Simulation summary

[r²SCAN+rVV10] BiThI7 (C2/m): volume = 44.5 Å³/atom
[DFT-r2SCAN] tetragonal ZrLaAs (I4/mmm) (remark: the magnetic order is undecided): magnetic moment = 0.00 μB/atom
[the study of a defect (r²SCAN+rVV10, against HSE06's band edges)] monoclinic AgK2SbCl6 (P2_1/c), H_{i} center: defect's formation energy in mid-gap, under the growth that favours it = 1.61 eV, formation energy of interstitial H⁺ at the valence-band top = 0.63 eV
[DFT-r2SCAN] orthorhombic Ga4Cu4Tm3 (Immm): density = 9.10 g/cm³, energy above competing phases = 41 meV/atom, states at Fermi level = 0.69 per eV per atom
[VASP (PBEsol)] GaP–GaAs mixed crystal with 40% GaAs and Be impurities at a density of 10^18.8 cm⁻³ (growth conditions: 1000 °C, anion share 0.4): log10 of the holes per cm³ = 18.80, log10 of the solubility per cm³ = 20.67, supersaturation = -0.869 eV
[DFT-r2SCAN] tetragonal InRh2Th2 (P4/mbm): energy above competing phases = -14 meV/atom
[DFT-r2SCAN] rhombohedral NiCoSc (R3m) (remark: the magnetic order is undecided): largest atomic moment = 1.66 μB, magnetisation = 0.34 T, size of the spin polarisation at Fermi level = 30 %, lead of parallel spins over the best other order = 2 meV per magnetic atom
[our DFT code (PBEsol)] Cu: the Cu(111) surface with 1 F and 2 S added, structure a04455: energy from the start = 1.18 eV
[DFT-r2SCAN] LaOs2C2 (Fddd): formation energy = -0.03 eV/atom
[DFT-r2SCAN] cubic Ga3RuHo (Pm-3m): density = 9.20 g/cm³, energy above competing phases = -2 meV/atom, states at Fermi level = 0.35 per eV per atom
[DFT-r2SCAN] rhombohedral LiSiBO4 (R3) (remark: without LO-TO splitting): highest zone-center phonon = 1158 cm-1
[DFT-r2SCAN] orthorhombic TiYKO4 (Pnma): calculated least direct gap = 4.85 eV
[r²SCAN+rVV10] cubic ThTeS (P2_13): formation energy = -1.83 eV/atom
[r²SCAN+rVV10] NaLi2TaSe4 (P-42m): magnetic moment = 0.00 μB/atom
[DFT (LDA)] orthorhombic GaScBa2O5 (Imma): density = 5.97 g/cm³
[our DFT code (PBEsol)] Si: the Si(001) surface with 1 B, 1 P, 1 Si and 1 H added, structure 84a567: energy from the start = -2.49 eV